Q: What does DFT (PBEsol) give for a (001)-oriented film of KI (approximately 10 Å thick, with Na on the outermost K sites)?
A: The E_vac − E_VBM is 6.15 eV.

Q: What does HSE06@PBE give for a two-dimensional crystal of 2H-WTe2 (3L)?
A: The E_vac − E_VBM is 4.74 eV.

Task: estimate the HSE06@PBE result for the (11-20) surface of AlBN2 (P3m1) (thickness t = 8.6 Å).
Answer: E_vac − E_VBM 6.01 eV

Task: estimate the SCAN result for the (11-20) surface of InAlSb2 (P3m1) (thickness t = 8.9 Å).
Answer: E_vac − E_VBM 5.07 eV

Q: What does r2SCAN+D3(BJ) give for a sheet of 2H-WSSe (P63mc) (3 layers) (remark: doubtful)?
A: The E_vac − E_VBM is 3.86 eV.

Q: What does r2SCAN+rVV10 give for the (110) surface of xenotime YPO4 (I41/amd) (4.9 Å film)?
A: The E_vac − E_VBM is 7.63 eV.

Q: What does HSE06@PBE give for the (010) surface of Ga3As2Sb (Cc) (thickness t = 10.7 Å)?
A: The E_vac − E_VBM is 5.03 eV.

Q: What does DFT (PBEsol) give for the (001) surface of CaO (thickness t = 11.9 Å)?
A: The E_vac − E_VBM is 4.11 eV.